{"compound": "niobium trialuminide", "space_group": "I4/mmm", "system": "W_Al, Wyckoff position 2b (Al), D0_22 phase", "method": "r2SCAN meta-GGA", "remark": "not checked against measurements; it's magnetic in only some functionals", "defect formation energy relative to the lowest-energy W site at the Al-rich limit where a native defect becomes spontaneous [eV]": 4.36, "defect formation energy relative to the lowest-energy W site at the Nb-rich limit where a native defect becomes spontaneous [eV]": 0.00, "E_f − E_f,min for W sites at mid-range chemical potentials [eV]": 2.17}